{"compound": "amorphous InGaZnO₄ with a low mass density of 5.53 g cm⁻³", "system": "In atom (bonded to 6 O; 2.79 Å from the defect) at interstitial H (charge +1; as a hydroxyl; nearest metals Zn at 2.5 Å, Ga at 2.7 Å, In at 2.8 Å, Zn at 2.9 Å and Zn at 3.0 Å)", "method": "HSE06 on r2SCAN geometries", "remark": "such values missed their lab check, which had only other elements; a learned potential made the glass", "¹¹⁵In nuclear quadrupole coupling constant (C_Q) [MHz]": -253}